Calculated properties

When Rb2Pt4SeS5 (Cm) is calculated with DFT-PBEsol, the cell volume per atom is 24.3 Å^3/atom.
We ran PET-OMat-S+D3(BJ) (machine-learned potential) on trigonal ordered ZrS0.2Se1.8 (P3m1, trigonal) (-1% biaxial strain in the (0001) plane) and found that its cell volume per atom is 23.8 Å^3/atom.
We ran DFT-PBEsol on tetragonal ordered NaBr0.5I0.5 (P4/mmm, tetragonal) (P2/m order with 67% unlike pairs) and found that its cell volume per atom is 29.5 Å^3/atom.
We ran hybrid DFT (HSE06) on orthorhombic Fe3In2Si4 (Cmcm, orthorhombic) and found that its cell volume per atom is 13.6 Å^3/atom.